With DFT-r2SCAN, we obtain for Ba2PdAg3Sn4 (P-4m2) a calculated energy gap including spin-orbit interaction of 0.00 eV.
With r²SCAN+SOC, we obtain for C8H14ClN3O4S (#4) a band gap Eg including spin-orbit coupling (r2SCAN) of 3.23 eV.
Calculations on Sn3PS4Cl3 (#146) with r²SCAN+rVV10 yield a Sn 5s electron count per atom (filled states) of 1.9, a Sn 5s-band center vs. VBM (occupied states) of -4.80 eV, a Sn 5p electron count per atom (filled states) of 1.5, a P 3p electron count per atom (filled states) of 2.8, a S 3p electron count per atom (filled states) of 4.5 and a S 3p-band center vs. VBM (occupied states) of -2.58 eV.
Calculations on ZnInAlF6 (#74) with DFT-r2SCAN yield an Al 3p electron count per atom (filled states) of 0.5, an Al 3p-band center vs. VBM (occupied states) of -4.97 eV, a F 2p electron count per atom (filled states) of 5.7 and a F 2p-band center vs. VBM (occupied states) of -3.61 eV.
With DFT-r2SCAN, we obtain for Zr4Rh5Ir (#12) a shear modulus μ of 66.1 GPa, a Young modulus of 178 GPa, a Poisson's coefficient ν of 0.35, a mass density of 10.6 g/cc, a bulk modulus under hydrostatic loading of 198 GPa and a Ranganathan–Ostoja-Starzewski anisotropy index of 0.23.
With r²SCAN+rVV10, we obtain for Ba6N3I2Cl (#164) an energy separation ΔE to the next valence band of 0.01 eV.
Calculations on ZrMnSn (#194) with DFT-r2SCAN yield an atomic volume of 19.6 Å³ per atom.
Calculations on Ag2CuRhF6 (#14) with r²SCAN shifted to the HSE06 gap yield a calculated offset of the absorption onset above the band gap of 0.50 eV, a threshold energy for direct absorption of 10 per micrometer of 2.02 eV, a direct absorption coefficient at 589 nm of 27 per μm and a theoretical maximum power conversion efficiency of a 0.5 μm thick solar cell from direct absorption of 16.6 %.
With r²SCAN+U+rVV10, we obtain for RbNa2VCl6 (#146) an atomic volume of 26.1 Å³ per atom.
With r²SCAN+rVV10, we obtain for Li2TlPuCl8 (#65) a nearest-neighbour bond length d(Tl–Cl) of 2.51 angstrom, a nearest-neighbour bond length d(Li–Cl) of 2.54 angstrom and a nearest-neighbour bond length d(Pu–Cl) of 2.64 angstrom.
With DFT-r2SCAN, we obtain for MoNi3 (Pmmn) a Fermi-level DOS projected onto Mo 4d orbitals (per eV per Mo atom) of 1.05 and a Fermi-level DOS projected onto Ni 3d orbitals (per eV per Ni atom) of 0.56.
Calculations on CsRb2AuO2 (#62) with r²SCAN+rVV10 yield an average Bader volume of Cs of 35.2 Å³, an average Bader volume of Rb of 25.5 Å³, an average Bader volume of Au of 32.9 Å³ and an average Bader volume of O of 16.3 Å³.